First-principles data

With B2GP-PLYP-D3(BJ)//ωB97X-D3(BJ), we obtain for the gas-phase dissociative ionization e⁻ + Rh(MeCp)(C2H4) → Rh(MeCp)⁺ + C2H4 + 2 e⁻ (remark: not checked against measurements) a 0 K thermochemical threshold energy of 8.43 eV.
Calculations on electron-impact ion-pair formation from gas-phase Ga(O2CH)3 yielding Ga(O2CH)2⁺ and O2CH⁻ with B2GP-PLYP-D3(BJ)//ωB97X-D3(BJ) (remark: not checked against measurements) yield a 0 K thermochemical threshold energy of 8.25 eV.
Calculations on the Cl⁻ + SiCl3SiHCl⁺ (rearranged) ion-pair channel of gas-phase Si2HCl5 under electron impact (parent molecule: pentachlorodisilane) with PBE0-D3(BJ)//ωB97X-D3(BJ) (remark: not checked against measurements) yield a 0 K thermochemical threshold energy of 8.54 eV.
Calculations on the gas-phase dissociative electron attachment e⁻ + ReMe4 → ReMe3 + CH3⁻ with r2SCAN-D4//ωB97X-D3(BJ) (remark: not checked against measurements) yield a 0 K thermochemical threshold energy of 2.70 eV.
Calculations on electron-impact cracking of VOBr2 gas to VBr2⁺ + O + 2e⁻ with r2SCAN-D4//ωB97X-D3(BJ) (remark: not checked against measurements) yield a 0 K thermochemical threshold energy of 14.80 eV.
With CCSD(T)//ωB97X-D3(BJ), we obtain for the gas-phase ion-pair formation e⁻ + GaMe(SMe) → Ga(SMe)⁺ + CH3⁻ + e⁻ (remark: not checked against measurements) a 0 K thermochemical threshold energy of 9.44 eV.
With B2GP-PLYP-D3(BJ)//ωB97X-D3(BJ), we obtain for electron-impact dissociative attachment of VCl3(NCO) gas forming VCl2(NCO) and Cl⁻ (remark: not checked against measurements; an electronic state is unsure) a 0 K thermochemical threshold energy of -0.07 eV.
With ωB97M-V//ωB97X-D3(BJ), we obtain for the gas-phase dissociative ionization e⁻ + WF5(NEtMe) → WF5⁺ + NEtMe + 2 e⁻ (remark: not checked against measurements) a 0 K thermochemical threshold energy of 12.13 eV.
With PBE0-D3(BJ)//ωB97X-D3(BJ), we obtain for the dissociative (e,2e) reaction of gas-phase TiF2Cl leading to neutral TiF2 and the Cl⁺ ion (remark: not checked against measurements) a 0 K thermochemical threshold energy of 17.73 eV.
Calculations on the gas-phase dissociative ionization e⁻ + TiCl3(NHMe) → TiCl2(NHMe) + Cl⁺ + 2 e⁻ with B2GP-PLYP-D3(BJ)//ωB97X-D3(BJ) (remark: not checked against measurements) yield a 0 K thermochemical threshold energy of 17.14 eV.
With CCSD(T)//ωB97X-D3(BJ), we obtain for the gas-phase dissociative ionization e⁻ + TeMeBr → TeMe⁺ + Br + 2 e⁻ (remark: not checked against measurements) a 0 K thermochemical threshold energy of 10.45 eV.
Calculations on electron-impact dissociative attachment of WO2Br gas forming WO2 and Br⁻ with CCSD(T)//ωB97X-D3(BJ) (remark: not checked against measurements; some of this molecule's thresholds have a large triples correction) yield a 0 K thermochemical threshold energy of 0.86 eV.
With r2SCAN-D4//ωB97X-D3(BJ), we obtain for the gas-phase ion-pair formation e⁻ + Ga(OAc)2 → Ga(OAc)⁺ + OAc⁻ + e⁻ (remark: not checked against measurements) a 0 K thermochemical threshold energy of 8.15 eV.
With r2SCAN-D4//ωB97X-D3(BJ), we obtain for the gas-phase dissociative electron attachment e⁻ + GaMe2(NHtBu) → GaMe(NHtBu)⁻ + CH3 (remark: not checked against measurements) a 0 K thermochemical threshold energy of 1.83 eV.
Calculations on the gas-phase ion-pair formation e⁻ + AlH3(NEtMe2) → AlH2(NEtMe2)⁺ + H⁻ + e⁻ with PBE0-D3(BJ)//ωB97X-D3(BJ) (remark: not checked against measurements) yield a 0 K thermochemical threshold energy of 8.07 eV.
With PBE0-D3(BJ)//ωB97X-D3(BJ), we obtain for the gas-phase dissociative ionization e⁻ + SnClI3 → SnClI2 + I⁺ + 2 e⁻ (remark: not checked against measurements) a 0 K thermochemical threshold energy of 12.66 eV.
Calculations on the dissociative (e,2e) reaction of gas-phase HfF4(C2H4) leading to neutral HfF3(C2H4) and the F⁺ ion with r2SCAN-D4//ωB97X-D3(BJ) (remark: not checked against measurements) yield a 0 K thermochemical threshold energy of 23.48 eV.
Calculations on the formation of the CO⁺/MoBr(CO)3⁻ ion pair in electron collisions with free MoBr(CO)4 molecules with ωB97M-V//ωB97X-D3(BJ) (remark: not checked against measurements) yield a 0 K thermochemical threshold energy of 11.94 eV.
With PBE0-D3(BJ)//ωB97X-D3(BJ), we obtain for the gas-phase dissociative ionization e⁻ + SiEtCl → SiEt⁺ + Cl + 2 e⁻ (remark: not checked against measurements) a 0 K thermochemical threshold energy of 11.30 eV.
With B2GP-PLYP-D3(BJ)//ωB97X-D3(BJ), we obtain for the gas-phase dissociative ionization e⁻ + Mo(EtCp)2H → Mo(EtCp)2⁺ + H + 2 e⁻ (remark: not checked against measurements) a 0 K thermochemical threshold energy of 8.42 eV.
Calculations on the F⁺ + CF2OCFCF2 + 2e⁻ channel in electron ionization of gaseous CF3OCF=CF2 (parent molecule: perfluoro(methyl vinyl ether)) with CCSD(T)//ωB97X-D3(BJ) yield a 0 K thermochemical threshold energy of 22.79 eV.
With r2SCAN-D4//ωB97X-D3(BJ), we obtain for the gas-phase dissociative electron attachment e⁻ + InMe(NEt2) → In(NEt2) + CH3⁻ (remark: not checked against measurements) a 0 K thermochemical threshold energy of 0.83 eV.
With CCSD(T)//ωB97X-D3(BJ), we obtain for the gas-phase ion-pair formation e⁻ + HNEtMe → NHEt⁺ (rearranged) + CH3⁻ + e⁻ (parent molecule: ethylmethylamine) (remark: not checked against measurements) a 0 K thermochemical threshold energy of 8.72 eV.
With PBE0-D3(BJ)//ωB97X-D3(BJ), we obtain for the gas-phase dissociative electron attachment e⁻ + iPr-amd → CH3CHNC(CH3)NCH(CH3)2⁻ + CH3 (parent molecule: the neutral radical of the N,N'-diisopropylacetamidinato ligand) (remark: not checked against measurements) a 0 K thermochemical threshold energy of 1.05 eV.
With ωB97M-V//ωB97X-D3(BJ), we obtain for the gas-phase dissociative electron attachment e⁻ + Mo(CO)2(PMe3) → Mo(CO)2⁻ + PMe3 (remark: not checked against measurements) a 0 K thermochemical threshold energy of 1.20 eV.
Calculations on the gas-phase dissociative electron attachment e⁻ + NEtMe2 → CH3N(CH2)CH2CH3 + H⁻ (parent molecule: ethyldimethylamine) with r2SCAN-D4//ωB97X-D3(BJ) (remark: not checked against measurements) yield a 0 K thermochemical threshold energy of 3.02 eV.
Calculations on the reaction AlCl3(C2H4)(g) + e⁻ → AlCl3⁻(g) + C2H4(g) with PBE0-D3(BJ)//ωB97X-D3(BJ) (remark: not checked against measurements) yield a 0 K thermochemical threshold energy of -0.84 eV.
Calculations on the gas-phase ion-pair formation e⁻ + Y(vinyl)Cl2 → YCl2⁺ + C2H3⁻ + e⁻ with B2GP-PLYP-D3(BJ)//ωB97X-D3(BJ) (remark: not checked against measurements) yield a 0 K thermochemical threshold energy of 9.49 eV.
With r2SCAN-D4//ωB97X-D3(BJ), we obtain for the gas-phase dissociative electron attachment e⁻ + ZrCl3(OtBu) → ZrCl2(OtBu) + Cl⁻ (remark: not checked against measurements) a 0 K thermochemical threshold energy of 1.48 eV.
Calculations on the gas-phase dissociative ionization e⁻ + WCl5(OH) → WCl5 + OH⁺ + 2 e⁻ with B2GP-PLYP-D3(BJ)//ωB97X-D3(BJ) (remark: not checked against measurements) yield a 0 K thermochemical threshold energy of 15.95 eV.
Calculations on the gas-phase ion-pair formation e⁻ + SiH(NMe2) → Si(NMe2)⁺ + H⁻ + e⁻ with CCSD(T)//ωB97X-D3(BJ) (remark: not checked against measurements) yield a 0 K thermochemical threshold energy of 8.90 eV.
With B2GP-PLYP-D3(BJ)//ωB97X-D3(BJ), we obtain for ion-pair production in the gas phase (e + BF(OH)2 → B(OH)2⁺ + F⁻ + e) (remark: not checked against measurements) a 0 K thermochemical threshold energy of 10.56 eV.